{"compound": "glassy ZrSiO₄", "system": "reaction Zr-O + NH3 → Zr-NH2 + H-O of one molecule with one Zr-O bond, at one 1.98 Å bond picked for a low transition state, with the attacked Zr bonded to 6 O, and the leaving O to 2 Zr at an angle of 103° to the bond, with the molecule beside it, before it reacts", "method": "r2SCAN+rVV10", "remark": "a learned potential made the glass; other bonds change too", "distance from the attacked Zr to the leaving O [Å]": 1.97, "distance from the attacked Zr to the molecule's N [Å]": 2.34, "distance from the molecule's N to the transferred H [Å]": 1.03, "distance from the leaving O to the transferred H [Å]": 2.75}